Calculated properties

When the reaction SiCl3CH3* → SiCl2CH3* + Cl* on Si-terminated C54-TiSi2(111) is calculated with RPBE//rev-vdW-DF2 (remark: not checked against measurements), the ΔrE for separately adsorbed species is 0.07 eV.

When the etch step *RuF4 + *F → RuF5(g) (the Ru is an adatom, and takes F from the terrace) on Ru(0001) with a terrace F density of 1.0 per nm² (1.01 nm² surface cell) is calculated with RPBE//r2SCAN+rVV10 (remark: not checked against measurements; its electronic state is in doubt), the energy change to the adsorbed product in its lowest-energy binding mode found is 0.22 eV.

We ran ωB97M-V//r2SCAN+rVV10 on the reaction OH* + aniline → NHPh* + H2O on OH-terminated amorphous Ta2O5 (4.7 OH nm⁻²) (1.27 nm² supercell) (remark: not checked against measurements; one patch of a glass that a learned potential made; the slab has a lower form) and found that its E(adsorbed products) − E(separated reactants) is -0.45 eV, its energy of the separated products relative to the separated reactants is 0.11 eV and its energy of desorption of the volatile product is 0.57 eV.

When the reaction O-[C4H12NSi]* + HfCp2Cl2 → O-Hf(C5H5)2Cl* + [C4H12NSi]Cl (HfCp2Cl2 = dichlorobis(cyclopentadienyl)hafnium) at a full inhibitor layer of bis(dimethylamino)dimethylsilane (bound by SiMe2(NMe2)2 + H* → SiC4H12N* + C2H7N; 2.1 per nm²) on OH-terminated amorphous SiO2 (4.1 OH nm⁻²) (1.45 nm² supercell) is calculated with ωB97M-V//r2SCAN+rVV10 (remark: not checked against measurements; one patch of a glass that a learned potential made; the slab has a lower form), the E(adsorbed products) − E(separated reactants) is 0.74 eV and the energy of the separated products relative to the separated reactants is 0.28 eV.

We ran RPBE//rev-vdW-DF2 on the elementary step AlHCl* + * → AlH* + Cl* on Ir(111) (remark: this method puts whole depositions too far uphill; a bond is so stretched that an adsorbate may be little more than its pieces) and found that its ΔrE for separately adsorbed species is 1.46 eV.

When the reaction Mo(NH)Cl* + H* → Mo(NH)* + HCl* on Mo/N-terminated β-Mo2N(001) is calculated with r2SCAN+rVV10//rev-vdW-DF2 (remark: this method puts whole depositions too far uphill; the program warned about an electronic state), the ΔrE for separately adsorbed species is 3.05 eV.

We ran r2SCAN+rVV10//rev-vdW-DF2 on the reaction Ti(CH3CH(CH3)O)(NH)* → Ti(CH3CH(CH3)OH)N* on N/Ti-terminated TiN(100) (remark: this method puts whole depositions too far uphill) and found that its ΔrE for separately adsorbed species is 2.16 eV.

We ran optB88-vdW//rev-vdW-DF2 on the reaction cyclo[CH(SiCl3)CHCHCHCH]* → (Cp)* + SiCl3* on Ni-terminated δ-Ni2Si(100) (axes b < a < c) (remark: not checked against measurements) and found that its ΔrE for separately adsorbed species is -0.61 eV.

We ran rev-vdW-DF2 on the reaction NO* → N* + O* on Si-terminated hexagonal MoSi2(10-11) (remark: not checked against measurements) and found that its ΔrE for separately adsorbed species is -2.39 eV.

We ran rev-vdW-DF2//r2SCAN+rVV10 on the etch step (*Si)3Si• + XeF2(g) → (*Si)3SiF + XeF(g) (the dangling bond taking F from XeF2) on Si(111), with one H on each top Si atom (1.15 nm² cell) (remark: not checked against measurements; other bonds change too) and found that its E(adsorbed products) − E(separated reactants) is -5.59 eV.

We ran optB88-vdW//rev-vdW-DF2 on the reaction Ti(N(CH3)2)* → Ti(CH3NCH2)* + H* on Al-terminated Al3Ti(110) (remark: this method puts whole depositions too far uphill; the program warned about an electronic state) and found that its ΔrE for separately adsorbed species is 0.09 eV.

When the elementary step MoO(CH3)Cl* + * → Mo(CH3)Cl* + O* on Mo(110) is calculated with r2SCAN+rVV10//rev-vdW-DF2 (remark: this method puts whole depositions too far uphill), the ΔrE for separately adsorbed species is -0.73 eV.